DFT results

compound & symmetry & system & method & polycrystalline transverse sound velocity [km/s] & Debye temperature derived from elastic moduli [K] & lab value \\
\hline
Ba$_3$PbO & Pm$\bar{3}$m, no. 221 & using the Sr$_3$PbO cell parameters & r2SCAN meta-GGA & 2.264 & 248.5 & - \\
GeSi$_7$ & I$\bar{4}$2m, no. 121 & - & DFT (PBE) & 4.768 & 570.6 & - \\
B1 InN & - & - & rev-vdW-DF2 & 3.443 & 486.2 & InN (wurtzite, P63mc): Debye temperature 660 K (calorimetric, calorimetry) \\
In2AlSb3 & Imm2 & - & DFT (PBEsol) & 2.104 & 218.5 & - \\
Al$_3$As$_2$Sb & P3m1, no. 156 & - & DFT-LDA & 3.091 & 353.1 & - \\
TiSiC$_2$ & P3m1, no. 156 & P3m1 ordering, 38% unlike pairs & MACE-MPA-0 (machine-learned potential) & 4.170 & 610.5 & - \\
LiZnN & P21/c & - & DFT (PBEsol) & 3.253 & 482.9 & - \\
TaNbN2 & Imm2 & - & DFT (PBEsol) & 4.702 & 702.5 & - \\
Si-XII & - & - & GFN1-xTB (tight binding) & 4.227 & 516.0 & Si (Fd-3m): transverse speed of sound 5.84 km/s (approximate); Si (phase not stated): Debye temperature 658 K (1 to 100 K, calorimetric) \\
GeSi$_2$N$_4$ & Pm, no. 6 & - & DFT (PBEsol) & 5.097 & 760.4 & - \\
ZrNbN$_2$ & Fd$\bar{3}$m, no. 227 & - & PET-MAD-S 1.6 (machine-learned potential) & 3.649 & 538.3 & - \\
Al2AsSb & P-4m2 & - & DFT (PBE) & 2.986 & 329.4 & - \\